DFT results

formula  space group  system  theory  remark  result
TlGaPAs  #156  -  DFT-PBE  doubtful  density of states within about 0.2 eV of the Fermi level 0.038 states/eV per atom
Nb3V(100)  #51  4.8 Å film  DFT-r2SCAN  -  density of states within about 0.2 eV of the Fermi level 0.845 states/eV per atom
Ni2Cu3  Immm  (001) surface, 12.7 Å film  DFT-PBEsol  -  density of states within about 0.2 eV of the Fermi level 1.078 states/eV per atom; largest spin moment on one atom 0.428 μB
FeB-type HfSi  -  -  DFT-PBEsol  -  density of states within about 0.2 eV of the Fermi level 0.222 states/eV per atom
PtNiGe2(010)  #11  7.2 Å film  DFT-PBE  -  density of states within about 0.2 eV of the Fermi level 0.518 states/eV per atom
Ni2Ge  #194  -  DFT (LDA)  -  density of states within about 0.2 eV of the Fermi level 0.598 states/eV per atom
Li2AgCd  -  (100) film, about 11 Å thick ({110} on the underlying cubic axes), with Au for the outermost Ag  DFT-PBE  doubtful  density of states within about 0.2 eV of the Fermi level 0.385 states/eV per atom
ScNbS4  #10  ultrathin sheet, 2 layers  rev-vdW-DF2  -  density of states within about 0.2 eV of the Fermi level 0.117 states/eV per atom
RhCo  C2/m  (100) surface, 16.6 Å film  DFT (LDA)  -  density of states within about 0.2 eV of the Fermi level 1.515 states/eV per atom; spin polarisation near the Fermi level 2.20 %; largest spin moment on one atom 1.773 μB
Cu3Al  #11  -  DFT-r2SCAN  -  density of states within about 0.2 eV of the Fermi level 0.257 states/eV per atom
MoFeP  Pnma  (100) surface, 5.9 Å film  DFT-PBEsol  doubtful  density of states within about 0.2 eV of the Fermi level 1.465 states/eV per atom
HfTiN2(010)  #59  8.8 Å film  DFT-PBE  -  density of states within about 0.2 eV of the Fermi level 0.444 states/eV per atom